* monazite-type praseodymium orthovanadate: r2SCAN+rVV10 (remark: 4f moments left out) magnetic moment 0.00 μB/atom
* HfCuSi2 (P4/nmm), (102) surface: r2SCAN+rVV10 surface energy 2.04 J/m2
* tetragonal thulium silver sulfide (TmAgS2) (I41md): hybrid DFT (HSE06) (remark: 4f levels left out) calculated least direct gap 3.15 eV
* orthorhombic cesium cobalt oxide (Cs2CoO3) (Cmcm): r2SCAN+U largest atomic moment 2.85 μB, magnetisation 0.00 T, lead of parallel spins over the best other order -296 meV per magnetic atom
* hexagonal yttrium vanadium germanide (YV6Ge6) (P6/mmm): DFT (r2SCAN) volume 15.3 Å³/atom
* tetragonal gallium tin telluride (Ga2SnTe) (I-42d): hybrid DFT (HSE06) calculated band gap 0.70 eV
* triclinic titanium tin oxide (TiSn4O10) (P-1), Na_i defect: the study of a defect in HSE06 (with r2SCAN's lattice and size correction) defect's donor level by HSE06, below the conduction-band bottom 0.41 eV, defect's deepest level by HSE06, from the nearer band edge 0.41 eV
* Cs2Cd2Te2S (C2/m): DFT (r2SCAN) electronic permittivity by r2SCAN 5.15